We ran diffusion Monte Carlo on cohesion (with LDA's fixed nodes) on BaAl2Te4 [P4/nbm] and found that its cohesive energy by diffusion Monte Carlo is 3.78 eV per atom. We ran r2SCAN+rVV10 on GaAlPoTe4 [I-4] and found that its magnetic moment is 0.00 μB/atom.